Calculated properties

At the SevenNet-l3i5+D3(BJ) (machine-learned potential) level, Al₂BaO₆Pb in No. 155 shows a softest optical mode frequency at q = 0 (negative if unstable) of -145.6 cm-1.
According to SCAN, AlBi₂FeO₆ in No. 146 (sheared by +6.75% between the [1-100] and [0001] axes) has a largest on-site spin moment of 4.100 μ_B.